First-principles data

ordered Zr0.75Ti0.25Se0.25Te1.75 (P3m1), neutral Ti-on-Te antisite defect (site 6 of 7), 36-atom cell; HSE12; density of states within about 0.4 eV of the Fermi level: 0.372 states/eV per atom
Sc2GeSe (R-3m); TM; density of states within about 0.4 eV of the Fermi level: 0.257 states/eV per atom
CuPt5PdCo4Fe (Pm); r²SCAN; density of states within about 0.4 eV of the Fermi level: 0.709 states/eV per atom; spin polarisation near the Fermi level: -56.56 %; largest spin moment on one atom: 3.348 μB; energy of mixing from FeCo4Pt6Cu and FeCo4Pd6Cu in the Pmm2 structure: -4.535 meV/atom
Fe3V2Ge (P63/mmc), neutral vanadium-site vacancy, 36-atom cell; PBEsol (remark: doubtful); density of states within about 0.4 eV of the Fermi level: 1.090 states/eV per atom; spin polarisation near the Fermi level: 6.38 %; net spin moment of the cell: 26.06 μB; largest spin moment on one atom: 1.533 μB
HfZr7S4 (C2/m), close pair; HSE06; density of states within about 0.4 eV of the Fermi level: 0.345 states/eV per atom
Al2La3Ge4 (C2/m); r²SCAN; density of states within about 0.4 eV of the Fermi level: 0.468 states/eV per atom
Al5Mo (C2/c), Au-on-Al substitution (next to 10 Al and 2 Mo), 1 in 30; HISS+SOC; density of states within about 0.4 eV of the Fermi level: 0.145 states/eV per atom
L12 Co3Ta; HSE12s; density of states within about 0.4 eV of the Fermi level: 0.393 states/eV per atom